crystal; space group; case; functional; result
corundum (aluminum oxide); -; platinum-on-aluminum substitution, net spin 0 μB at charge +1 and 1 μB at charge 0; hybrid DFT (HSE06); "mass-weighted displacement ΔQ between the charge states (+1/0) 1.65 amu^½ Å; largest displacement of an atom between the charge states (+1/0) 0.20 Å"
diamond cubic silicon; Fd-3m, no. 227; carbon on a lattice site adjacent to nitrogen on a lattice site, net spin 1 μB at charge 0 and 0 μB at charge -1; DD-r2SCAN; "mass-weighted displacement ΔQ between the charge states (0/-1) 0.85 amu^½ Å; largest displacement of an atom between the charge states (0/-1) 0.07 Å"